Calculated properties

According to r2SCAN+rVV10, Y6WO12(01-12) [R-3] on top of Cu2ZnSiS4(110) [Pmn21] has an interfacial work of separation of 1.06 J/m^2, a minimum interfacial distance of 2.00 angstrom and an interfacial dipole energy of -1.96 eV.

According to HSE06 + SOC, the In0.375Al0.625As0.5Sb0.5/GaAs0.125Sb0.875 heterojunction, (001) orientation, at the in-plane lattice constant of InAs has a barrier height for electrons going from In0.375Al0.625As0.5Sb0.5 to GaAs0.125Sb0.875 of -0.274 eV, a barrier height for holes going from In0.375Al0.625As0.5Sb0.5 to GaAs0.125Sb0.875 of -0.465 eV, a calculated band gap of In0.375Al0.625As0.5Sb0.5 of 1.226 eV and a calculated band gap of GaAs0.125Sb0.875 of 0.487 eV.

According to r2SCAN meta-GGA, the H-terminated diamond(110)–ZrVSi interface has an areal energy density of the interface of 0.62 J/m^2.

According to HSE06 with r2SCAN's spin-orbit shift, the WSi2N4/CdPSe3 vdW heterojunction has a calculated band gap of CdPSe3 of 2.368 eV and a calculated band gap of WSi2N4 of 2.730 eV.

According to r2SCAN+rVV10, Hf(10-11) [P63/mmc] on top of BaTiO3(11-20) [R3m] (remark: this method failed a lab check: work of separation) has an interfacial work of separation of 2.67 J/m^2.

At the r2SCAN meta-GGA level, Se in place of Ge at the interface of GaAs on Ge(001) (1.55×10¹⁴ per cm²) shows an energy difference ΔE for Ge-site substitution in bulk-like Ge, measured from the main interface site of 0.37 eV, a relative energy (Ge site in the 7th atomic layer of Ge vs. main interface site) of 0.36 eV, a substitutional impurity energy in the third atomic plane of germanium, referenced to the principal interface site of 0.37 eV and a solute energy relative to the main interface site (Ge site, second atomic layer on the Ge side) of 0.00 eV.

According to r2SCAN+rVV10, epitaxial CaF2 on top of Si(111) (remark: not checked against measurements) has a high-frequency relative permittivity ε∞ of the film normal to the interface of 2.21.

According to r2SCAN+rVV10 with HSE06 band edges, P63/mmc MoS2(0001) on P-3m1 SnSe2(0001) has a barrier height for holes going from MoS2 to SnSe2 of 0.50 eV and a barrier height for electrons going from SnSe2 to MoS2 of 0.67 eV.

At the r2SCAN with hybrid band edges level, amorphous Mg0.9Er0.1O1.05 on top of Si (remark: a learned potential made the glass; this method failed its lab check; 4f levels left out) shows a conduction-edge offset (Mg0.9Er0.1O1.05 relative to Si) of 1.345 eV and a valence-edge offset (barrier for holes) of 3.266 eV.

At the r2SCAN+rVV10 with HSE06 band edges level, an InAs(110) [F-43m]/TbN(100) [Fm-3m] stack (remark: 4f levels left out) shows a barrier height for holes going from InAs to TbN of 0.09 eV and a barrier height for electrons going from TbN to InAs of -0.35 eV.

At the r2SCAN+rVV10 level, YSi2(001) [I41/amd] on top of WS2(0001) [P63/mmc] shows a minimum interfacial distance of 3.00 angstrom and an interfacial dipole energy of 0.05 eV.

According to r2SCAN+rVV10 with HSE06 band edges, the WSTe/ZrS2 vdW heterojunction (remark: unreliable, as it has next to no gap) has a barrier height for electrons going from ZrS2 to WSTe of 1.446 eV.

According to r2SCAN+rVV10 with HSE06 band edges, V(110) on MgO(001) (rock salt structure) has a Schottky barrier height for electrons of 2.43 eV.

According to r2SCAN meta-GGA, Cu as an interstitial at the interface of GaAs on Ge(001) (1.55×10¹⁴ per cm²) (remark: another sort of site lies lower) has an energy of an interstitial in Ge away from the interface, relative to the main interface site of 0.09 eV, an energy difference ΔE for Ge-site substitution in bulk-like Ge, measured from the main interface site of -0.46 eV, an interstitial site energy at the interface, referenced to the main interface site of 0.00 eV, an energy on the substitutional site in the first atomic layer of Ge relative to the main interface site of -0.74 eV and an energy of an interstitial in GaAs away from the interface, relative to the main interface site of 0.32 eV.

According to r2SCAN+rVV10, Re(10-11) [P63/mmc] on top of ZnS(110) [F-43m] has a minimum interfacial distance of 2.30 angstrom and an interfacial dipole energy of 1.07 eV.

At the r2SCAN with HSE06 band edges level, the Si(111)–Mo5Si3 interface, with Ag segregated at the interface (remark: this method failed its lab check) shows a Schottky barrier height for electrons of 0.56 eV and a Schottky barrier height for holes of 0.56 eV.